Compound; Symmetry; System; Method; Remark; Result
Ag6Au5Zn(001) slab; Immm; 6.0 Å film; DFT-HSE06; doubtful; mean density of states in a window of roughly ±0.2 eV centred on EF 0.256 states/eV per atom
Ca2CuMg2(11-20) slab; R-3m; 10.4 Å film; DFT-HSE06; doubtful: it includes the strain energy of another functional's geometry; surface energy 0.7 J m-2
Co6GeV; P4/mmm; Si_Ge, 1 in 4; BEEF-vdW; doubtful: it includes the strain energy of another functional's geometry; substitution energy -0.7 eV
NbO5V; P21/m; -; r2SCAN+D3(BJ); -; E_f -2.6 eV per atom